Simulation summary

According to PBEsol ΔSCF on r2SCAN+rVV10 geometries, a surface Hf atom (bonded to 6 O, and to N of the adsorbate; 0.9 Å below the adsorbate-free surface's top heavy atom; one of 3 alike) beside the adsorbed product of the step Sn(NMe2)4 → Sn(NMe2)3* + NMe2* on HfO$_2$(-111) (monoclinic, clean surface) (adsorbed at an areal density of 0.76/nm²) (remark: its lab check passed, but had no case like this; its calibration, in a metal, may not carry over; the product may have lower forms; less sure for a transition metal in a compound) has a BE(Hf 4f7/2) relative to E$_{vac}$ of the surface prior to adsorption (single-line experimental calibration) of 21.26 eV.